Calculated properties

hexagonal Ru (space group P63/mmc), decohesion at a (0001) layer of interstitial hydrogen atoms, 1 H per 3 primitive in-plane unit cells (planar density 5.26 × 10¹⁴ cm⁻²), electrically neutral cell, fracture plane between layers initially 2.13 Å apart / r2SCAN+rVV10 on r2SCAN geometries / E_seg per H atom (bulk → relaxed cleavage surface, negative values weaken cohesion): -1.04 eV / relative change in relaxed W_sep vs. the pure crystal: -13.5 %